TiMo2Pt [Ama2, orthorhombic]; OFR2 (remark: doubtful: it includes the strain energy of another functional's geometry); E_f -0.4 eV atom⁻¹
TiMo2CN2 [I4mm]; PBEsol; E_f -0.7 eV atom⁻¹
ZrIr2Ga [P4/mmm, tetragonal]; vdW-DF2; E_f -0.7 eV atom⁻¹
InSnO2 [R-3m, rhombohedral]; HSE06 (remark: doubtful: it includes the strain energy of another functional's geometry); E_f -1.2 eV atom⁻¹
ordered In0.5Ga0.5P0.75Sb0.25 [R3m, rhombohedral]; r2SCAN; E_f -0.3 eV atom⁻¹
Ru2Rh2Co [Immm]; PBEsol; E_f 0.1 eV atom⁻¹
FrK3Br4 [Cmmm]; PBEsol; E_f -1.8 eV atom⁻¹
ordered AlP0.5As0.5 [R3m, rhombohedral]; RPA@r2SCAN; E_f -0.7 eV atom⁻¹